- AuMgBa₂ (R3m, rhombohedral): PBEsol K_0 15 GPa
- VMo₃Te₈ (Pmm2, orthorhombic), neutral tellurium monovacancy (site 3 of 4), pure-element reservoirs, 24-atom supercell: MACE-MPA-0 (machine-learned potential) (remark: doubtful: it includes the strain energy of another functional's geometry) formation enthalpy 1.65 eV
- D022 TaPd3 (I4/mmm), Ca substituting for Pd (site 2 of 2), 1 in 27: vdW-DF3-opt1 (remark: doubtful: it includes the strain energy of another functional's geometry) substitutional energy 2.20 eV
- D022 Ni₃Mo (I4/mmm, tetragonal), neutral nickel monovacancy (site 1 of 2), 36-atom cell, Mo-rich growth conditions: PET-MAD-S 1.6 (machine-learned potential) formation enthalpy 1.61 eV
- FeMoV₂ (Fm3̄m, cubic): HSE06 (remark: doubtful: it includes the strain energy of another functional's geometry) formation enthalpy 0.14 eV/atom
- Zn₄SrGe₃ (P4/mmm, tetragonal): mBEEF density of electronic states g(E) within roughly 0.4 eV on either side of the Fermi level 0.215 states/eV per atom
- WCo₂Si₂ (Fmmm, orthorhombic): BEEF-vdW mean atomic volume 12.4 Å^3/atom
- AgScP₂Se₆ (P3̄1c, trigonal), 2D form, 3-layer stack: rVV10 conduction band minimum below the vacuum level 4.26 eV
- Zr₃SSe₅ (P3m1, trigonal), yttrium substituting for zirconium (site 1 of 3), site fraction 1/12: r2SCAN+rVV10 (remark: doubtful) substitutional energy 0.04 eV
- Cs₃BAs₂ (C2/c, monoclinic): r2SCAN+D3(BJ) (remark: doubtful: it includes the strain energy of another functional's geometry) formation enthalpy -0.54 eV/atom
- Ni₃Ta (R3̄m, rhombohedral), (0001) surface plane, 19.2 Å thick film: PBEsol surface energy 2.44 J m-2
- ordered WSSe₀.₅Te₀.₅ (Cm, monoclinic), 2D form, 1-layer slab: rev-vdW-DF2 formation enthalpy -0.55 eV/atom
- HgCN₂ (P2₁/c, monoclinic), zinc substituting for mercury, 25% Zn substitution: M08-HX calculated largest E_g near the Fermi energy 5.550 eV, calculated highest occupied to lowest unoccupied eigenvalue gap 5.550 eV
- ordered Sn₀.₅Ge₀.₅O₂ (C2/m, monoclinic): HSE06 calculated minimum vertical band gap 4.232 eV
- InVTiC (P3̄m1, trigonal), neutral titanium monovacancy, pure-element reservoirs, 32-atom supercell: r2SCAN+D3(BJ) formation enthalpy 5.15 eV
- Co₂SmSi₂ (I4/mmm, tetragonal): PBEsol density of electronic states g(E) within roughly 0.2 eV on either side of the Fermi level 1.885 states/eV per atom, electron spin polarization in an energy window around E_F 72.45 %, largest on-site spin moment 5.428 μB